When GaIr₂Nb₂Sb in I4̄2d is calculated with DFT (r2SCAN), the shear modulus is 78.6 GPa, the Young's modulus is 207 GPa, the Poisson ratio is 0.32, the density is 11.1 g/cm³, the hydrostatic bulk modulus is 191 GPa and the universal anisotropy index is 0.11. When Am₂Mn₂BaO₇ in I4/mmm is calculated with r²SCAN+U, the formation energy is -2.76 eV per atom. We ran DFT (r2SCAN) on Pd2MoO6 in P42/mnm and found that its electron mass (in the ab plane) is 0.84 m_e and its electron mass (along c) is 0.42 m_e. We ran DFT (r2SCAN) on AuPdHfSc in F4̄3m and found that its calculated band gap is 0.00 eV. We ran r²SCAN+rVV10 on Fe₂NiTe₂ in Ibam and found that its volume is 20.2 Å³ per atom. When Ga₂PdSc in Pnma is calculated with DFT (r2SCAN), the reflectance (450 nm) is 53 %, the reflectance (550 nm) is 56 %, the reflectance (633 nm) is 56 % and the reflectance (650 nm) is 56 %. When PuEr₂Ca₃N₆ in C2/m is calculated with hybrid DFT (HSE06) (remark: 4f levels left out), the calculated band gap is 1.50 eV. We ran DFT (r2SCAN) on CoWV₆ in Pm3̄ and found that its formation energy is -0.02 eV per atom.